{"compound": "GeBiSbTe4", "system": "two-dimensional crystal, 180°-twisted bilayer with Te directly above non-interfacial Te", "method": "HSE06 hybrid DFT", "theoretical smallest direct gap [eV]": 0.202}
{"compound": "CdSc2Se4", "system": "two-dimensional crystal, 180°-twisted bilayer, Se-on-Sc stacking", "method": "DFT (PBEsol)", "remark": "doubtful", "ionization energy [eV]": 5.31}
{"compound": "CoFe", "space_group": "P-6m2", "measured": "CoFe (CsCl type (B2), Pm-3m): saturation moment per atom 2.35 μB (atomically ordered)", "method": "RPBE", "remark": "doubtful", "magnetic moment [μB per atom]": 1.25}
{"compound": "GeBiSbS4", "system": "two-dimensional crystal, two monolayers in the same orientation, sulfur above sulfur", "method": "HSE03", "remark": "doubtful: the step to a band edge, which was taken from another method's bands, may not hold here", "theoretical band gap [eV]": 0.00}
{"compound": "BiSbSe3", "system": "two-dimensional crystal, 180°-twisted bilayer, Se-on-Sb stacking", "method": "r²SCAN+D3(BJ)", "lattice constant a [Å]": 4.073, "mean distance to the nearest neighbour [Å]": 2.854, "height between the outermost atoms [Å]": 16.74, "spacing of the two layers' centres [Å]": 9.808}
{"compound": "ordered CoNiSi0.5Ge1.5", "space_group": "Pm", "system": "SL with (m, n) = (1, 1)", "method": "vdW-DF-cx", "formation energy [eV per atom]": -0.32}
{"compound": "CuPt-ordered GaP0.5As0.5", "method": "PET-OMat-S (machine-learned potential)", "formation energy [eV per atom]": -0.37}
{"compound": "BaPbAsI", "space_group": "Pmm2", "method": "DFT (PBE)", "volume [Å³ per atom]": 51.5}
{"compound": "ordered Sn0.25Ge0.75Te0.25Se0.5S0.25", "space_group": "Pm", "system": "SL with (m, n) = (3, 3)", "method": "rev-vdW-DF2", "formation energy [eV per atom]": -0.27}
{"compound": "Sn2SeS", "space_group": "Pmc21", "method": "rev-vdW-DF2", "hole mass (harmonic mean over directions) [m_e]": 0.328}
{"compound": "Li2BiSbS4", "space_group": "P4/mmm", "system": "SL with (m, n) = (1, 1)", "method": "vdW-DF-C09", "volume [Å³ per atom]": 21.0}
{"compound": "MnFe3Ni3Co", "space_group": "Pmm2", "system": "SL with (m, n) = (2, 2)", "method": "SevenNet-l3i5 (machine-learned potential)", "volume [Å³ per atom]": 11.2}